Calculations on the (110) surface of La3Ag4Sn2Ge2 (C2/m) (6.5 Å film) with r2SCAN+SOC yield a computed bandgap of 0.0 eV.

Calculations on a (001) slab of orthorhombic La2GaTe (Cmcm, orthorhombic) (8.7-Å-thick slab) with mBEEF yield a computed bandgap of 0.0 eV.

With HISS, we obtain for a (100) slab of tetragonal Ga5As3Sb2 (I-4m2, tetragonal) (8.3-Å-thick slab) a computed bandgap of 1.4 eV. When GaAs0.6Sb0.4 (alloy, F-43m) is measured, the band gap is 0.95 eV (298 K, E0 transition; flash-evaporated films and bulk samples, optical measurement).

With SCAN0, we obtain for rhombohedral Sn4Cd3HgSe8 (R3m, rhombohedral) a computed bandgap of 1.6 eV.

Calculations on a (110) slab of orthorhombic SrCd2 (Imma, orthorhombic) (8.5-Å-thick slab) with HSE06 yield a computed bandgap of 0.0 eV.

With r2SCAN, we obtain for a (100) slab of tetragonal Cs2PbF2Cl2 (I4/mmm, tetragonal) (4.9-Å-thick slab) a computed bandgap of 4.9 eV.

With HSE12s, we obtain for a (001) slab of monoclinic W2P3 (C2/m, monoclinic) (7.6-Å-thick slab) a computed bandgap of 0.0 eV.

Calculations on a (11-20) slab of trigonal Ga3AlPSb3 (P3m1, trigonal) (6.3-Å-thick slab) with LDA yield a computed bandgap of 0.5 eV.